Simulation summary

compound & system & method & remark & result \\
\hline
a-HfO$_2$ slab with 6.7 surface OH per nm² & tetrakis(ethylmethylamido)hafnium adsorbed on a full inhibitor layer of ethanol (bound by EtOH + OH* → C2H5O* + H2O; 5.9 per nm²), less one molecule per cell,, 1.19 nm² cell & transition-state theory on optB88-vdW//r2SCAN+rVV10 & not checked against measurements; crowded by its periodic images; one patch of a glass that a learned potential made; with estimated vibrations & Arrhenius activation energy E$_a$,des for desorption of the intact molecule, T = 250 °C 1.21 eV; log10 k$_{des}$ (k$_{des}$ in s⁻¹) for desorption of the intact molecule at 150 °C 6.0; log10 k$_{des}$ (k$_{des}$ in s⁻¹) for desorption of the intact molecule at 250 °C 8.8; log10 k$_{des}$ (k$_{des}$ in s⁻¹) for desorption of the intact molecule at 350 °C 10.7 \\
clean W(110) surface & tricarbonyl(trimethylenemethane)ruthenium adsorbed on a full inhibitor layer of aniline (bound by aniline → C6H6N* + ½ H2; 2.7 per nm²), 1.48 nm² cell & transition-state theory on rev-vdW-DF2//r2SCAN+rVV10 & not checked against measurements; with estimated vibrations & Arrhenius activation energy E$_a$,des for desorption of the intact molecule, T = 250 °C 0.49 eV; log10 k$_{des}$ (k$_{des}$ in s⁻¹) for desorption of the intact molecule at 150 °C 11.6; log10 k$_{des}$ (k$_{des}$ in s⁻¹) for desorption of the intact molecule at 250 °C 12.8 \\
a-SiO$_2$ slab with 4.1 surface OH per nm² & MoCl5 adsorbed on a full inhibitor layer of (dimethylamino)dimethyl(3,3,3-trifluoropropyl)silane (bound by SiMe2(C2H4CF3)(NMe2) + H* → SiC5H10F3* + C2H7N; 2.1 per nm²), less one molecule per cell,, 1.45 nm² cell & transition-state theory on optB88-vdW//r2SCAN+rVV10 & not checked against measurements; one patch of a glass that a learned potential made; the slab has a lower form; with estimated vibrations & Arrhenius activation energy E$_a$,des for desorption of the intact molecule, T = 400 °C 1.04 eV; log10 k$_{des}$ (k$_{des}$ in s⁻¹) for desorption of the intact molecule at 250 °C 7.8; log10 k$_{des}$ (k$_{des}$ in s⁻¹) for desorption of the intact molecule at 400 °C 10.0; log10 k$_{des}$ (k$_{des}$ in s⁻¹) for desorption of the intact molecule at 550 °C 11.4 \\
ruthenium (0001) surface with an ordered (2×2) oxygen adlayer in hcp hollows at 1/4 monolayer coverage & tricarbonyl(trimethylenemethane)ruthenium adsorbed on a full inhibitor layer of (dimethylamino)trimethylsilane (bound by SiMe3(NMe2) → SiC3H9* + C2H6N*; 1.1 per nm²), 1.76 nm² cell & transition-state theory on r2SCAN+rVV10 & not checked against measurements; the inhibitors move aside, over an unknown barrier; with estimated vibrations & Arrhenius activation energy E$_a$,des for desorption of the intact molecule, T = 250 °C 2.21 eV; log10 of the prefactor of molecular desorption in s⁻¹ at 250 °C 20.7; log10 k$_{des}$ (k$_{des}$ in s⁻¹) for desorption of the intact molecule at 150 °C -5.7; log10 k$_{des}$ (k$_{des}$ in s⁻¹) for desorption of the intact molecule at 250 °C -0.6; log10 k$_{des}$ (k$_{des}$ in s⁻¹) for desorption of the intact molecule at 350 °C 2.8 \\